DFT results

In$_3$La$_9$C$_2$ (P$\bar{3}$m1), N$_{\mathrm{i}}^{0}$ defect, 28-atom cell / r2SCAN+SOC / D(E) averaged from about 0.4 eV below to about 0.4 eV above E$_F$ 0.617 states/eV per atom
GaIr$_3$Y$_2$ (R$\bar{3}$m), Ir$_{\mathrm{Y}}^{0}$ defect, 48-atom cell / OFR2 / D(E) averaged from about 0.4 eV below to about 0.4 eV above E$_F$ 0.667 states/eV per atom